[r2SCAN] Pd3 Se2 (space group Cmcm), Br at the Se position (8-fold site), site fraction 1/12: lattice constant a = 3.637 angstrom, cell parameter along the b axis = 12.24 angstrom, cell parameter along the c axis = 7.817 angstrom, ⟨d⟩ from the doped site to its 8 NNs = 2.845 angstrom, atomic volume change ΔΩ/Ω0 = 0.993 %
[LC-ωPBE] F6 Ru1 Tl1 (space group R-3), Ir at the Ru position, site fraction 1/4 (remark: doubtful: the run may have ended in a false, metastable or unconverged electronic or spin state): calculated maximum gap around the Fermi energy = 2.958 eV, calculated HOMO-LUMO gap = 0.000 eV
[PBEsol] Ga1 Mg1 Sc1(10-10) (space group P6_3/mmc), 8.2 Å thin film: calculated VBM–CBM gap = 0.00 eV
[HSE06] Au1 Ga1, (10-10)-oriented film, thickness of about 10 Å, with substitution of the outermost Ga by Pb: work function = 3.80 eV
[r2SCAN] Cr3 Ni5 (space group Cmmm), neutral missing Cr atom (next to 4 Cr and 8 Ni), 32-atom supercell (remark: doubtful): average outward movement of the atoms coordinating the defect site = -0.026 angstrom, largest displacement of a host atom = 0.120 angstrom
[PET-OMat-S (machine-learned potential)] Ag1 Al2 V1(110) (space group P4/mmm), 3.9 Å thin film: surface formation energy = 1.34 J m-2
[HSE06] H6 Mn1 Na2 (space group Fm-3m): highest spin magnetic moment among all atomic sites = 2.342 Bohr magnetons
[optB88-vdW] F1 Se2 Sr1 Y1(101) (space group P4/nmm), 7.8 Å thin film: E_vac − E_VBM = 4.33 eV
[PBEsol] Se3 Y4 Zn1 (space group Pm-3m), Ni at the Zn position, site fraction 1/4 (remark: doubtful): energy of substitution = 0.46 eV
[HSE06] Cr1 Pd1 Pt1 Rh1 (space group Pm), neutral Rh on the Cr site, 32-atom supercell: density of states N(E) averaged over approximately EF ± 0.4 eV = 0.573 states/eV per atom, spin polarization near the Fermi level = 8.20 %, total magnetic moment per cell = 1.229 Bohr magnetons, highest spin magnetic moment among all atomic sites = 3.206 Bohr magnetons
[r2SCAN] Al10 As5 P3 Sb2 (space group Pm) (remark: doubtful: it includes the strain energy of another functional's geometry): mixing energy relative to Al5As4Sb and Al5P4Sb in the R-3m structure = 8.505 meV/atom
[WC] Cd1 Cs1 Mg1 Na1 Sb2 (space group Cm) (remark: doubtful: it includes the strain energy of another functional's geometry): mixing energy relative to CsNaCd2Sb2 and CsNaMg2Sb2 in the P-3m1 structure = -2.344 meV/atom
[BEEF-vdW] rutile tin dioxide, Si at the O position, site fraction 1/16 (remark: doubtful: it includes the strain energy of another functional's geometry): energy of substitution = 5.68 eV
[r2SCAN] ordered MgTe0.5S0.5 (space group Cmmm) (remark: doubtful: the cell and its end members may not have kept one structure): mixing energy relative to MgTe and MgS in the P42/mnm structure = 24.32 meV/atom
[HSE06] Mn2Fe2PdNi (space group Amm2): magnetic moment = 2.43 μ_B/atom
[AM05] dihafnium sulfide (Hf2S) (space group P6_3/mmc), Sb at the Hf position, site fraction 1/16 (remark: doubtful: it includes the strain energy of another functional's geometry): energy of substitution = 1.41 eV